Task: estimate the r²SCAN+rVV10 result for trigonal HfReS2Se2 (P-3m1).
Answer: calculated band gap 0.00 eV

Q: What does DFT (LDA) give for tetragonal Sr2Ca2SbBiO (I4mm)?
A: The calculated band gap is 0.87 eV.